DFT results

Compound & Space group & Case & Method & Remark & Highest zone-center phonon frequency [cm-1] \\
\hline
Rb$_{2}$InBiCl$_{6}$ & R3 & - & r²SCAN & without LO-TO splitting & 244 \\
Ga$_{3}$Al$_{2}$PAs$_{4}$ & R3m & -1.6% uniaxial strain parallel to [11$\bar{2}$0] & PBEsol & without LO-TO splitting & 380 \\
rhombohedral Ca$_{3}$SiO$_{5}$ & - & - & rigid-ion Morse (force field) & without LO-TO splitting & 972 \\
thortveitite (Sc$_{2}$Si$_{2}$O$_{7}$) & - & at a pressure of 3 GPa & r²SCAN & without LO-TO splitting & 1179 \\
AlInS$_{2}$ & R$\bar{3}$m & - & r²SCAN & without LO-TO splitting & 392 \\
C15 TaV$_{2}$ & Fd$\bar{3}$m & +1.6% biaxial (111) strain at constant perpendicular cell length & HISS & without LO-TO splitting & 269 \\
NiAs-type TiS & - & biaxially strained by -1.6% in the (10$\bar{1}$0) plane & LDA & without LO-TO splitting & 388 \\
ScZnGaAl & Pmmm & - & HSE06 & without LO-TO splitting & 319 \\
CaZn$_{3}$O$_{4}$ & P$\bar{4}$3m & - & rigid-ion Morse (force field) & without LO-TO splitting & 646 \\
BaCaSbF & P4/nmm & - & BEEF-vdW & without LO-TO splitting & 225 \\
Cu$_{2}$TeI$_{6}$ & R$\bar{3}$ & - & rVV10 & without LO-TO splitting & 174 \\
Mo2RuAl & Immm & - & HSE06 & without LO-TO splitting & 350 \\
Au2Cu3 & I4/mmm & - & HSE06 & without LO-TO splitting & 195 \\
HgMg$_{3}$STe$_{3}$ & P3m1 & - & MACE-MPA-0 (machine-learned potential) & without LO-TO splitting & 333 \\
TiNbZn$_{6}$ & P4/mmm & - & PET-OMat-S (machine-learned potential) & without LO-TO splitting & 252 \\
ZnSnO$_{3}$ & Amm2 & - & MACE-MPA-0+D3(BJ) (machine-learned potential) & without LO-TO splitting & 681 \\
1T-ZrTe$_{2}$ & P$\bar{3}$m1 & +4.5% uniaxial strain parallel to [1$\bar{1}$00] & LDA & without LO-TO splitting & 216 \\
SrC$_{2}$N$_{2}$Se$_{2}$ & C2/c & - & PBEsol & without LO-TO splitting & 2035 \\
RbFeO$_{6}$Cl & P312 & - & AM05 & without LO-TO splitting & 768 \\
Ba$_{3}$SnO & Imma & - & MACE-MPA-0 (machine-learned potential) & without LO-TO splitting & 262 \\
InGaNSb & P2$_{1}$/m & - & PBEsol & without LO-TO splitting & 662 \\
ordered In$_{0.25}$Ga$_{0.25}$Al$_{0.5}$Sb$_{0.75}$As$_{0.25}$ & No. 8 & - & PBEsol & without LO-TO splitting & 327 \\
TaNiSi & F$\bar{4}$3m & biaxially strained by -2% in the (001) plane & HSE06 & without LO-TO splitting & 335 \\
Ca3PCl3 & Pm & on the lattice of Cd3PCl3 & r²SCAN & without LO-TO splitting & 375 \\